Compound & Case & Functional & Remark & Result \\
\hline
aqueous-phase scission of the silicon–oxygen bond in Si(OH)2F-OSiH3 (a molecular model for SiO2) by the HF2⁻ ion & plus 2 explicit H2O, etchant conc. 1 M, proceeding associatively & DLPNO-CCSD(T)/CBS//B3LYP-D4 plus ωB97M-V/SMD solvation & this method missed its lab check; in ωB97M-V/SMD it lies below a neighboring minimum, so is no barrier from that side; the vibrations don't confirm a saddle & ΔG of TS2 vs. separated reactants (H transfer, 25 °C) 22.4 kJ/mol \\
Si–Si bond cleavage in the SiGe cluster model Si(OH)3-Si(GeH3)3 by OH⁻ in aqueous solution & plus 3 explicit H2O, etchant conc. 1 M, proceeding associatively & PBE0-D3(BJ)/SMD//B3LYP-D4 & this method missed its lab check; in ωB97M-V/SMD it lies below a neighboring minimum, so is no barrier from that side & Gibbs free energy of TS2 (Si–Si bond cleavage) relative to the separated reactants at 25 °C 10.7 kJ/mol \\
the aqueous cleavage of the Si-P bond of SiF3-PH2 (a cluster model of phosphorus-doped silicon) by water & 3 further explicit waters, in pure water, associative path & r2SCAN-D4/SMD//B3LYP-D4 & this method missed its lab check; in ωB97M-V/SMD it lies below a neighboring minimum, so is no barrier from that side & ΔG of TS2 vs. separated reactants (H transfer, 25 °C) 0.5 kJ/mol \\
Ti–O scission reaction between H3PO4 and a water-solvated titanium silicate cluster (Ti(OSiH3)2(OH)-OSiH3) & 3 additional explicit water molecules, 1 M etchant, pathway in which the metal first binds the incoming group & ωB97M-V/SMD//B3LYP-D4 & this method missed its lab check; in ωB97M-V/SMD it lies below a neighboring minimum, so is no barrier from that side; includes the metal's uptake of water; the metal may hold too few waters; forms with a further bridge, which can be much lower, were left out & ΔG of TS2 vs. separated reactants (H transfer, 25 °C) -9.3 kJ/mol \\
OH⁻ + N(CH3)4⁺ cleavage of SiF3-H at its Si-H bond in water & microsolvated by 3 additional H2O, c(preassociated etchant) = 1 mol/L, associative path & LC-ωPBE-D3(BJ)/SMD//B3LYP-D4 & this method missed its lab check; in ωB97M-V/SMD it lies below a neighboring minimum, so is no barrier from that side & free energy of the second transition state (formation of the Si–O bond) relative to the isolated reactants at 25 °C -47.4 kJ/mol \\
Si-Cl scission by OH⁻ (aq., Si(SiH3)3-Cl cluster for post-halogen-etch Si) & plus 4 explicit H2O, etchant conc. 1 M, proceeding associatively & r2SCAN-D4/SMD//B3LYP-D4 & this method missed its lab check; in ωB97M-V/SMD it lies below a neighboring minimum, so is no barrier from that side & G(TS2) − ΣG(isolated reactants) for Si–Cl bond breaking with 2 H transfers at 25 °C 3.9 kJ/mol \\
aqueous reaction of HF with SnF3-NHSn(OH)3 (a model cluster for the oxidised surface of tin nitride) that breaks the Sn–N bond & 3 additional explicit water molecules, 1 M etchant, pathway in which the metal first binds the incoming group & ωB97M-V/C-PCM//B3LYP-D4 & this method missed its lab check; no saddle was found, so a constrained structure stands in for it; includes the metal's uptake of water; the metal may hold too few waters; forms with a further bridge, which can be much lower, were left out & relative free energy of TS2 at 25 °C (Sn-N cleavage, separated reactants taken as zero) -114.3 kJ/mol \\
the aqueous cleavage of the Si-Ge bond of SiH2(GeH3)-GeH3 (a cluster model of SiGe) by F⁻ & 2 further explicit waters, etchant at 1 mol/L, associative path & LC-ωPBE-D3(BJ)/SMD//B3LYP-D4 & this method missed its lab check; no saddle was found, so a constrained structure stands in for it; in ωB97M-V/SMD it lies below a neighboring minimum, so is no barrier from that side & relative free energy of TS2 at 25 °C (Si-Ge cleavage, separated reactants taken as zero) 77.0 kJ/mol \\
aqueous reaction of HCl with GeF3-NH2 (a model cluster for the oxidised surface of germanium nitride) that breaks the Ge–N bond & microsolvated by 3 additional H2O, c(preassociated etchant) = 1 mol/L, associative path & LC-ωPBE-D3(BJ)/SMD//B3LYP-D4 & this method missed its lab check; in ωB97M-V/SMD it lies below a neighboring minimum, so is no barrier from that side & ΔG of TS2 vs. separated reactants (H transfer, 25 °C) -26.8 kJ/mol \\
the aqueous oxidation of the Ga-As bond of GaCl2(H2O)-AsH2 (a cluster model of GaAs) by Br2 & 3 further explicit waters, etchant at 1 mol/L, multistep oxidation & r2SCAN-D4/SMD//B3LYP-D4 & this method missed its lab check; in ωB97M-V/SMD it lies below a neighboring minimum, so is no barrier from that side; includes the metal's uptake of water; the metal may hold too few waters & relative free energy of TS2 at 25 °C (Ga-As cleavage, separated reactants taken as zero) -160.6 kJ/mol \\
Ge–Ge bond cleavage in the SiGe cluster model Ge(SiH3)2(OH)-GeH3 by OH⁻ in aqueous solution & plus 3 explicit H2O, etchant conc. 1 M, proceeding associatively & r2SCAN-D4/SMD//B3LYP-D4 & this method missed its lab check & Gibbs free energy of TS2 (Ge–Ge bond cleavage) relative to the separated reactants at 25 °C 69.2 kJ/mol \\
aqueous-phase hydrolysis of the Al-P linkage by H3O⁺ in the Al(OH)2(H2O)-PH2 cluster representing AlP & hydrolysis in 1 M etchant with 3 extra explicit solvent waters & ωB97M-V/SMD//B3LYP-D4 & this method missed its lab check; in ωB97M-V/SMD it lies below a neighboring minimum, so is no barrier from that side; includes the metal's uptake of water; the metal may hold too few waters & relative free energy of TS2 at 25 °C (Al-P cleavage, separated reactants taken as zero) -65.5 kJ/mol \\
aqueous cleavage of the Si-O bond of Si(OH)2-O in the ring Si(OH)2O(SiH2O)3 (a cluster model of SiO2) by two HF & microsolvated by 3 additional H2O, c(preassociated etchant) = 1 mol/L, associative path & PBE0-D3(BJ)/SMD//B3LYP-D4 & this method missed its lab check; in ωB97M-V/SMD it lies below a neighboring minimum, so is no barrier from that side & ΔG of TS2 vs. separated reactants (H transfer, 25 °C) 32.9 kJ/mol \\
acidic Ge–N hydrolysis of GeF3-NH2 (oxidized Ge nitride surface cluster) with H3O⁺(aq) & plus 3 explicit H2O, etchant conc. 1 M, proceeding associatively & PBE0-D3(BJ)/SMD//B3LYP-D4 & this method missed its lab check; in ωB97M-V/SMD it lies below a neighboring minimum, so is no barrier from that side & ΔG of TS2 vs. separated reactants (H transfer, 25 °C) 3.6 kJ/mol \\
F⁻-induced scission of the Si-Br bond of the halogen-etched Si model cluster SiH2(SiH3)-Br in water & plus 3 explicit H2O, etchant conc. 1 M, proceeding associatively & r2SCAN-D4/SMD//B3LYP-D4 & this method missed its lab check; no saddle was found, so a constrained structure stands in for it & relative free energy of TS2 at 25 °C (Si-Br cleavage, separated reactants taken as zero) -27.7 kJ/mol \\
aqueous MoO2(OH)-OMoO2OH + HF reaction (Mo–O cleavage, MoO3 cluster model) & microsolvated with 1 extra explicit H₂O, c(etchant) = 1 mol L⁻¹, new group adds to the metal first & PBE0-D3(BJ)/SMD//B3LYP-D4 & this method missed its lab check; no saddle was found, so a constrained structure stands in for it; includes the metal's uptake of water; the metal may hold too few waters; forms with a further bridge, which can be much lower, were left out & relative free energy of TS2 at 25 °C (Mo-O cleavage, separated reactants taken as zero) 27.5 kJ/mol \\
the aqueous cleavage of the Si-Si bond of SiH2F-SiH3 (a cluster model of silicon) by water (helped by H3PO4) & 3 further explicit waters, etchant at 1 mol/L, associative path & ωB97M-V/C-PCM//B3LYP-D4 & this method missed its lab check; the vibrations don't confirm a saddle & Gibbs free energy of TS2 (Si–Si bond cleavage) relative to the separated reactants at 25 °C 111.9 kJ/mol \\
the aqueous cleavage of the Si-Br bond of Si(SiH3)3-Br (a cluster model of silicon after a halogen's etch) by HF2⁻ & 6 further explicit waters, etchant at 1 mol/L, associative path & PBE0-D3(BJ)/SMD//B3LYP-D4 & this method missed its lab check; no saddle was found, so a constrained structure stands in for it & relative free energy of TS2 at 25 °C (Si-Br cleavage, separated reactants taken as zero) -5.5 kJ/mol \\
aqueous cleavage of the Si-O bond of Si((CH2)3NH2)(OH)2-OSiH3 (a cluster model of a low-k film or a silane's monolayer) by acid hydrolysis with H3O⁺ & plus 3 explicit H2O, etchant conc. 1 M, proceeding associatively & r2SCAN-D4/SMD//B3LYP-D4 & this method missed its lab check; in ωB97M-V/SMD it lies below a neighboring minimum, so is no barrier from that side & ΔG of TS2 vs. separated reactants (H transfer, 25 °C) 50.1 kJ/mol; Gibbs energy ΔG at 25 °C of transition state 3 (silicon–oxygen bond cleavage accompanied by hydrogen transfer) referenced to infinitely separated reactants 45.1 kJ/mol \\
the aqueous cleavage of the Si-Si bond of SiH-Si at a corner of a ten-atom cage cut from silicon and capped with H, as on a (111) face (a cluster model of silicon) by water (helped by H3PO4) & 3 further explicit waters, etchant at 1 mol/L, associative path & PBE0-D3(BJ)/SMD//B3LYP-D4 & this method missed its lab check; in ωB97M-V/SMD it lies below a neighboring minimum, so is no barrier from that side & Gibbs free energy of TS2 (Si–Si bond cleavage) relative to the separated reactants at 25 °C 139.0 kJ/mol; TS3 Gibbs energy vs. free reactants (2 H transfers, 25 °C) 127.7 kJ/mol \\
aqueous reaction of H3PO4 with MoO2(OH)-NHMoO2OH (a model cluster for the oxidised surface of molybdenum nitride) that breaks the Mo–N bond & 3 additional explicit water molecules, 1 M etchant, pathway in which the metal first binds the incoming group & r2SCAN-D4/SMD//B3LYP-D4 & this method missed its lab check; in ωB97M-V/SMD it lies below a neighboring minimum, so is no barrier from that side; includes the metal's uptake of water; the metal may hold too few waters; forms with a further bridge, which can be much lower, were left out & ΔG of TS2 vs. separated reactants (H transfer, 25 °C) -27.0 kJ/mol \\
aqueous cleavage of the Ti-N bond of Ti(OOH)(OH)2-NHTi(OH)3 (a cluster model of titanium nitride in peroxide) by H2O2 (keeping its O-O bond) & 3 additional explicit water molecules, 1 M etchant, pathway in which the metal first binds the incoming group & PBE0-D3(BJ)/SMD//B3LYP-D4 & this method missed its lab check; in ωB97M-V/SMD it lies below a neighboring minimum, so is no barrier from that side; includes the metal's uptake of water; the metal may hold too few waters; forms with a further bridge, which can be much lower, were left out & ΔG of TS2 vs. separated reactants (H transfer, 25 °C) 5.4 kJ/mol \\
aqueous oxidation of the Ge-Si bond of Ge(OH)2-Si on an edge of a ten-atom cage cut from silicon and capped with H, as on a (100) face, with Si elsewhere (a cluster model of SiGe) by H2O2 & explicit solvation by 3 extra waters, 1 molar etchant, oxidation in more than one elementary step & ωB97M-V/C-PCM//B3LYP-D4 & this method missed its lab check; in ωB97M-V/SMD it lies below a neighboring minimum, so is no barrier from that side & free-energy change from the separated reactants to the second transition state (Ge–Si bond scission accompanied by hydrogen transfer) at 25 °C 50.4 kJ/mol \\
wet-etch step in which HF2⁻ breaks the Ge-Ge bond of Ge(OH)-Ge at a corner of a ten-atom germanium cluster terminated by H (cluster model of the (111) Ge face), in aqueous solution & plus 3 explicit H2O, etchant conc. 1 M, proceeding associatively & LC-ωPBE-D3(BJ)/SMD//B3LYP-D4 & this method missed its lab check; no saddle was found, so a constrained structure stands in for it & TS2 free energy referenced to the infinitely separated reactants (Ge–Ge bond rupture and H transfer, 25 °C) 143.8 kJ/mol \\